Simulation summary

According to r²SCAN+rVV10, the reaction Si-O + NH3 → Si-NH2 + H-O of one molecule with one Si-O bond in MgSiO$_3$ in the amorphous state (at one 1.61 Å bond picked as typical, with the attacked Si bonded to 4 O, and the leaving O to 1 Si and 3 Mg at angles of 82°, 99° and 113° to the bond, in the product) (remark: a learned potential made the glass; other bonds change too; the attacked bond doesn't fully break) has a Bader charge on the attacked Si atom of 3.22 e, a Bader charge of the leaving oxygen of -1.54 e, a QTAIM charge of the molecule's N atom of -1.62 e and an atoms-in-molecules (AIM) net charge of the transferred hydrogen of 0.66 e. According to HSE06, a defect pair of As substituting for Si and N substituting for C ($\mathrm{As_{Si}}$–$\mathrm{N_{C}}$) in 4H-silicon carbide (space group P6$_3$mc, #186) (4H polytype, charge +1, spin 1/2, on the hexagonal site of C and the quasi-cubic site of Si, about Cs symmetry, nucleus: C with 4 Si at 1.86 to 1.90 Å, 4.67 Å from the atom with the most spin, mean of 2 alike) has a principal ¹³C hyperfine coupling constant of smallest magnitude of 13.2 MHz, a ¹³C hyperfine principal value A$_2$ (intermediate in magnitude) of 13.2 MHz, a largest-magnitude principal component of the carbon-13 HFC tensor of 16.4 MHz and a core-polarization contribution to the ¹³C isotropic hyperfine coupling constant of -0.69 MHz.